First-principles data

We ran PBE on the (100) surface of FeB-type HfSi [Pnma] (6.8 Å film) and found that its density of states within about 0.2 eV of the Fermi level is 0.463 states/eV per atom. We ran PBEsol on Ni3In2Sb2 [C2/m] and found that its density of states within about 0.2 eV of the Fermi level is 0.420 states/eV per atom. We ran LDA on a (110) film of RhAl (about 8 Å thick, with Ti for the outermost Al) and found that its density of states within about 0.2 eV of the Fermi level is 0.779 states/eV per atom. When the (001) surface plane of CoNiGeSi [P2$_1$/m] (17.5 Å film) is calculated with LDA, the density of states within about 0.2 eV of the Fermi level is 0.461 states/eV per atom. We ran PBEsol on the (11$\bar{2}$0) surface plane of trigonal Ti$_2$C [R$\bar{3}$m] (4.6 Å film) and found that its density of states within about 0.2 eV of the Fermi level is 1.190 states/eV per atom. We ran PBE on the (110) surface plane of HfTiSi$_4$ [F222] (6.4 Å film) and found that its density of states within about 0.2 eV of the Fermi level is 0.470 states/eV per atom. We ran PBEsol on Ti3CN2 [Immm] and found that its density of states within about 0.2 eV of the Fermi level is 0.354 states/eV per atom. When the (001) surface plane of B32 NaTl (9.6 Å film) is calculated with PBE (remark: doubtful), the density of states within about 0.2 eV of the Fermi level is 0.732 states/eV per atom. We ran PBE+D3(BJ) on a two-dimensional structure of TiMoS$_4$ [Cm] (1 layer) and found that its density of states within about 0.2 eV of the Fermi level is 0.547 states/eV per atom. When the (010) surface of Zr4CN [Cmmm] (15.3 Å film) is calculated with PBE, the density of states within about 0.2 eV of the Fermi level is 0.682 states/eV per atom. When the (001) surface plane of AgCu [C2/m] (8.6 Å film) is calculated with r2SCAN, the density of states within about 0.2 eV of the Fermi level is 0.299 states/eV per atom. We ran PBE on the (001) surface plane of Ta$_2$NbC$_3$ [Immm] (18.9 Å film) and found that its density of states within about 0.2 eV of the Fermi level is 0.368 states/eV per atom.